- TiB2 (P6/mmm), C at an interstitial site, additional low-energy C_i geometry, neighbors B ×4 and Ti ×2, nearest perfect-crystal Ti site 1.54 Å away: r²SCAN vibrational energy ħω of C in the fixed host (lowest of three modes) 38 meV, vibrational energy ħω of C in the fixed host (middle of three modes) 64 meV, vibrational energy ħω of C in the fixed host (highest of three modes) 129 meV